{"compound": "amorphous ZrO2 on amorphous Al2O3", "system": "Zr atom (bonded to 6 O at 2.04 to 2.31 Å; 2.5 Å from the defect's centre; 4.1 Å into the amorphous ZrO2 from the interface) at an O vacancy (charge +2; 5.6 Å into the amorphous ZrO2 from the interface) in a stack", "method": "r²SCAN ΔSCF on HSE06 geometries", "remark": "atoms' shifts narrowly missed their lab check; one small model of the interface; includes a wider rearrangement of the stack", "Zr 3d binding energy shift with respect to the same atom without the defect [eV]": 0.16}
{"compound": "Al3Ti", "space_group": "I4/mmm, no. 139", "system": "freestanding 0.91 nm thick membrane with (112) surface orientation, made, TiAl3-type structure, 4 atomic layers, 300 K, conduction along [1-10]", "method": "r²SCAN", "remark": "not checked against measurements; magnetic here, unlike the bulk, perhaps spuriously; functionals differ widely on its moments", "Sharvin conductance per unit width with EF shifted by -0.2 eV [G₀/nm]": 5.32, "Sharvin conductance per unit width with EF shifted by -0.1 eV [G₀/nm]": 4.35, "Sharvin conductance per unit width with EF shifted by +0.1 eV [G₀/nm]": 4.38, "Sharvin conductance per unit width with EF shifted by +0.2 eV [G₀/nm]": 4.37}
{"compound": "rs-AlN with 8.33 cation% Li and 16.7 cation% Hf", "system": "stress-free, Al36Hf8Li4N48 SQS supercell, one configuration", "method": "r²SCAN+rVV10", "Bader charge of Al (average) [e]": 2.53, "Bader charge of Li (average) [e]": 0.88, "Bader charge of Hf (average) [e]": 2.39, "Bader charge of N (average) [e]": -2.37}
{"compound": "interstitial O at the Σ3 (112)[1-10] symmetric tilt grain boundary in L12 Al3Sc", "system": "areal solute density 0.61 atoms/nm²", "method": "r²SCAN + Landauer transport", "remark": "this method missed its lab check on pure metals' clean boundaries; may not be converged", "segregation-induced change in GB specific resistance [fΩ m²]": -0.010, "AR [fΩ m²]": 1.77, "mean electron reflectivity [%]": 49.8, "Landauer G/A [×10¹⁵ S/m²]": 0.2817}
{"compound": "fluorinated m-ZrO2(-111) with 18.0 F/nm²", "system": "ligand transfer F* + SiHCl(CH3)2 → H* + SiFCl(CH3)2, which hands H to a top Zr atom (originally bonded to 5 F and 3 O), 1.33 nm² surface cell", "method": "HSE06-D3(BJ)//r²SCAN+rVV10", "remark": "not checked against measurements; the product has a lower form; the starting site has a lower form; the surface is metastable, as it has a lower form", "ΔE (separated reactants → separated products) [eV]": 0.72, "desorption energy (E_des) of the gas-phase product [eV]": 0.72}
{"compound": "SiH3SiH2/NbSi2(10-12) (Si termination, N(CH3)2 precoverage 3.9 nm⁻²)", "system": "surface cell area 1.53 nm²", "method": "r²SCAN+rVV10//rev-vdW-DF2", "remark": "the same calculation in rev-vdW-DF2 missed its lab check on clean surfaces; the surface itself rearranges; the layer rearranges into a higher form than its reference, and a lower one may exist; an adsorbed state may be short-lived", "formation energy (reference species: SiH4(g), H2(g)) [eV]": -0.99, "coverage-induced change in adsorption energy from the clean surface (positive if weaker) [eV]": 0.54}
{"compound": "short-circuited W(110)/HfO2(001)/W(110) capacitor with a polar Pca2_1 film", "system": "8 cation planes thick, bcc W strained to fit the film, abrupt single-domain model, polarization counted from cubic fluorite, with 1 O added for each outermost cation at its top interface, at the bottom electrode", "method": "PBEsol on r²SCAN+rVV10 geometries", "remark": "the same calculation in r2SCAN+rVV10 missed its lab check; includes any change in the interface's bonding", "change in the interfacial barrier EC − EF on ferroelectric switching (P away from minus toward the electrode) [eV]": -0.51}
{"compound": "PtAl2", "space_group": "Fm-3m, no. 225", "system": "sodium diffusing by the vacancy mechanism, substitutional on the Al site, paired with V_Al", "method": "r²SCAN", "remark": "this method missed its lab check", "Ea for diffusion at constant cv [eV]": 0.67}
{"compound": "SnS-type monolayer SnS", "system": "in a form that is relaxed from a start with the two planes slid opposite ways, and the metals close together between the chalcogens, on the polar form's lattice", "method": "GGA-PBEsol", "remark": "not checked against measurements", "total energy minus that of the polar form [meV per 4-atom cell]": 435.24}
{"compound": "BN", "space_group": "F-43m", "system": "B on N's site, charge +1, spin 1/2, about Cs symmetry, nucleus: N with 4 B at 1.52 to 1.58 Å, 2.64 Å from the atom with the most spin, mean of 2 alike", "method": "DD-PBE0 on HSE06 geometries", "remark": "the ground state is unsure; the sign means little, as η is near 1", "¹⁴N NQCC [MHz]": 0.26}
{"compound": "alpha-phase Al2O3 with a clean exposed (1-102) plane", "system": "ordered monolayer of the carboxylic acid C11H5F17O2 (R-COOH → RCOO* + H*, R = 1H,1H,2H,2H-perfluorodecyl, H* on a surface anion), areal density 2.74 nm⁻², 2-molecule supercell", "method": "r²SCAN+rVV10 on rev-vdW-DF2 geometries", "remark": "this kind of calculation missed its lab check; such changes were mostly too negative", "WF shift vs. uncoated substrate (flat-band vacuum-level step) [eV]": -0.32}
{"compound": "monoclinic HfO2", "space_group": "P21/c", "system": "W on Hf's site next to interstitial H, charge 0, spin 1/2, about C1 symmetry, nucleus: Hf with 7 O at 2.04 to 2.25 Å, 3.31 Å from the atom with the most spin", "method": "DD-PBE0 on HSE06 geometries", "remark": "hardly checked against measurements for such a metal; the isotropic part lacks core polarization", "¹⁷⁷Hf Fermi contact hyperfine interaction [MHz]": 7.14, "¹⁷⁷Hf dipolar HFC A_dip (A∥ = A_iso + 2A_dip) [MHz]": 0.35}
{"compound": "wurtzite ZnO", "system": "zinc-site platinum (PtZn), charge -1, 1 unpaired electron, off-site Pt, no free-carrier scattering, 1×10²⁰ cm⁻³, direction-averaged", "method": "HSE06 (partly with r²SCAN force constants) + T-matrix and Boltzmann transport", "remark": "the same calculation in r2SCAN missed its lab check on dopants that give free carriers; the defect's scattering is probably a little low; leaves out scattering by the defect's spin or reorientation", "lattice thermal conductivity κL at 200 K [W m-1 K-1]": 31.6, "lattice thermal conductivity κL at 400 K [W m-1 K-1]": 18.7, "lattice thermal conductivity κL at 600 K [W m-1 K-1]": 13.3}
{"compound": "bare Ni(111)", "system": "ordered monolayer of the phosphonic acid C2H7O3P (R-PO(OH)2 → RPO3H* + ½ H2, R = ethyl), 4.81 molecules per nm², 1 per cell", "method": "r²SCAN+rVV10 on rev-vdW-DF2 geometries", "remark": "not checked against measurements; uncertain by about 0.2 μB", "Δμ_spin of the ferromagnetic slab (coated − uncoated) [μB per molecule]": 0.1}
{"compound": "reaction Cu(C2H5)* + H* → Cu* + C2H6* on Al/Cu-terminated η2-CuAl(001) (axes b < c < a)", "method": "RPBE//rev-vdW-DF2", "remark": "a lower minimum lies just before the saddle", "Ea relative to separately adsorbed reactants [eV]": 0.95}
{"compound": "Si/Ti-terminated Ti5Si3(0001) with one Ti atom 5.1 Å below the surface replaced by Ga", "method": "rev-vdW-DF2", "height of the gallium atom over the uppermost atoms of the pristine surface [Å]": -5.14, "shift of Ga from its lattice site [Å]": 0.18, "r(Ga–nearest Si) [Å]": 2.63, "r(Ga–nearest Ti) [Å]": 2.99, "QTAIM charge of Ga [e]": -0.22, "maximum host-atom displacement Δr_max [Å]": 0.20}